{"compound": "orthorhombic Au₂In", "space_group": "Amm2, #38", "method": "PET-MAD-S 1.6 (machine-learned potential)", "cell volume per atom [A^3/atom]": 19.7}